adsorbed Al(CH3)3 on Ru(10-15) by r²SCAN+rVV10//rev-vdW-DF2 (remark: the same calculation in rev-vdW-DF2 missed its lab check on binding energies; some starts fell apart, so it may be short-lived) -> harmonic Gibbs free energy of adsorption at 10 Pa and 200 °C -1.74 eV, harmonic Gibbs free energy of adsorption at 10 Pa and 300 °C -1.47 eV, harmonic Gibbs free energy of adsorption at 10 Pa and 400 °C -1.21 eV